Computed values

| crystal | symmetry | case | functional | remark | surface energy [J/m2] |
|---|---|---|---|---|---|
| TiZrGe | P-62m, hexagonal | (10-10) slab, 18.3 Å thick film | mBEEF | doubtful: it includes the strain energy of another functional's geometry | 2.2 |